{"compound": "TaSiC2", "space_group": "P3m1", "system": "neutral Va_C center (site 4 of 6), 36-atom cell, from the pure elements", "method": "PET-OMAD-S (machine-learned potential)", "formation energy [eV]": 2.52}
{"compound": "WMoS4", "system": "neutral W_Mo center in a sheet, 36-atom cell, from the pure elements", "method": "MACE-MPA-0 (machine-learned potential)", "formation energy [eV]": 0.10}
{"compound": "HfTiC2", "space_group": "R-3m", "system": "neutral H_i center, 28-atom cell, from the pure elements", "method": "rSCAN", "remark": "doubtful: it includes the strain energy of another functional's geometry", "formation energy [eV]": 0.60}
{"compound": "Ge3Si5", "space_group": "Cm", "system": "neutral Va_Ge center (site 2 of 3), 32-atom cell, Ge-rich", "method": "SevenNet-0 (machine-learned potential)", "formation energy [eV]": 2.25}
{"compound": "TaNbCo4", "space_group": "F-43m", "system": "neutral Va_Ta center, 24-atom cell, from the pure elements", "method": "MACE-MPA-0 (machine-learned potential)", "formation energy [eV]": 2.60}
{"compound": "In3Ga5N8", "space_group": "P3m1", "system": "neutral Va_Ga center (site 1 of 5), 48-atom cell, from the pure elements", "method": "DFT (LDA)", "remark": "doubtful: it includes the strain energy of another functional's geometry", "formation energy [eV]": 7.22}
{"compound": "In3AlSb4", "space_group": "P3m1", "system": "neutral Al_i center, 32-atom cell, from the pure elements", "method": "PET-MAD-S 1.6 (machine-learned potential)", "formation energy [eV]": 1.11}
{"compound": "Ge7Si", "space_group": "R3m", "system": "neutral Va_Ge center (site 3 of 7), 32-atom cell, Ge-rich", "method": "optB88-vdW", "remark": "doubtful: it includes the strain energy of another functional's geometry", "formation energy [eV]": 1.57}
{"compound": "MgPt2In3", "space_group": "R3m", "system": "neutral Va_Mg center, 24-atom cell, from the pure elements", "method": "DFT-PBEsol", "remark": "doubtful: it includes the strain energy of another functional's geometry", "formation energy [eV]": 2.42}
{"compound": "HfZr2TiN4", "space_group": "R3m", "system": "neutral Va_Ti center, 32-atom cell, from the pure elements", "method": "DFT-PBE", "remark": "doubtful: it includes the strain energy of another functional's geometry", "formation energy [eV]": 2.86}
{"compound": "Ga7AlP8", "space_group": "P3m1", "system": "neutral Al-on-Ga antisite (site 6 of 7), 48-atom cell, from the pure elements", "method": "DFT-PBE", "remark": "doubtful: it includes the strain energy of another functional's geometry", "formation energy [eV]": -0.46}
{"compound": "NbZr3O8", "space_group": "Pmm2", "system": "neutral Va_O center (site 3 of 6), 24-atom cell, from the pure elements", "method": "SevenNet-0 (machine-learned potential)", "formation energy [eV]": 5.15}
{"compound": "gallium antimonide", "system": "neutral Va_Ga center, 32-atom cell, Sb-rich", "method": "DFT-PBE", "remark": "doubtful", "formation energy [eV]": 1.27}
{"compound": "MgMnS2", "space_group": "Pm", "system": "neutral Va_Mg center, 32-atom cell, from the pure elements", "method": "SevenNet-0 (machine-learned potential)", "formation energy [eV]": 2.42}
{"compound": "CoNiAl2", "space_group": "Pmma", "system": "neutral Al-on-Ni antisite, 32-atom cell, from the pure elements", "method": "PET-OMat-S (machine-learned potential)", "formation energy [eV]": 1.52}
{"compound": "YSc2N3", "space_group": "P4/mmm", "system": "neutral Y_Sc center (site 3 of 3), 48-atom cell, from the pure elements", "method": "r2SCAN+rVV10", "remark": "doubtful: it includes the strain energy of another functional's geometry", "formation energy [eV]": 1.02}